Computed values

crystal; case; functional; shortest Cu-Si distance [Å]; shortest Cu-Ni distance [Å]; Bader charge of the Cu solute [e]; expansion normal to the boundary, relative to the clean one [Å]
Cu on the Ni site at the (011) twin boundary in MnP-type NiSi; 1.51 solutes per nm² of boundary; DFT-r2SCAN; 2.38; 2.58; -0.12; 0.04